Calculated properties

* (101) surface of α-cristobalite SiO2 with 4.9 Q³ silanols per nm², reaction O-H* + NbCl5 → O-NbCl4* + HCl (first ligand exchange), 1.63 nm² cell: HSE06-D3(BJ)//r2SCAN+rVV10 calculated thin-slab band gap including surface states before the reaction 7.75 eV, top of the slab's occupied states referenced to vacuum before the step -9.19 eV, slab ε_LUMO referenced to the vacuum level (before reaction) -1.44 eV, calculated E_LUMO − E_HOMO of the thin slab after the step (surface states counted, any volatile product removed) 3.98 eV, highest occupied orbital energy E_HOMO of the reacted slab (vacuum level at zero, any gaseous product desorbed) -8.88 eV, slab LUMO energy relative to vacuum after the reaction step (any gaseous product removed) -4.90 eV
* (110)-oriented silicon in which every top surface atom carries one H atom, etch step F2(g) → F (on a further H) + F (on the site's neighbour Si), with the surface's Si-H parted, which frees HF (the first reaction of F2 near the Si-Si chain bond of (*Si)(*SiH)2SiF), 1.25 nm² cell: HSE06-D3(BJ)//r2SCAN+rVV10 (remark: its k-points omit Γ, so the gap may be too wide) calculated band gap of the thin slab before the reaction step, including surface states 2.51 eV, highest occupied orbital energy of the initial slab on the absolute vacuum scale -5.70 eV, position of the slab's lowest empty level prior to reaction, with the vacuum level set to zero -3.18 eV, calculated energy gap Eg of the thin slab with its surface states after reaction, before product desorption 2.49 eV